First-principles data

According to r2SCAN, 6H-ZnSe (+3% axial strain along [1-100] at fixed cross-section) has a hole conductivity effective mass (directional harmonic mean) of 0.295 m₀. Measurements on unstrained ZnSe (phase not stated) find a hole mass of 0.6 m_e (300 K, zincblende and wurtzite not distinguished).
At the PBE+D3(BJ) level, ordered InSe0.25S0.75 (#164) (under biaxial strain of +2% in the (0001) plane, other dimensions fixed) shows a hole conductivity effective mass (directional harmonic mean) of 0.164 m₀, an E_strain of 5.945 meV atom⁻¹ and an average of the two in-plane principal stresses (tension taken as positive) of 1.726 GPa.